Compound; Case; Functional; Remark; Overall free-energy barrier ΔG‡ (25 °C, largest climb from the reactants or any earlier minimum) [kJ mol⁻¹]; log10 of the Eyring rate constant per bond (s⁻¹) at 25 °C and 1 M etchant
NH₃-assisted reaction of H2O with Si(SiH₃)(OH)₂-H (Si cluster model) that breaks the Si–H bond in aqueous solution; associative attack at 1 molar etchant, with 3 more water molecules included explicitly; r2SCAN-D4/SMD//B3LYP-D4; this method missed its lab check; 44.9; 4.9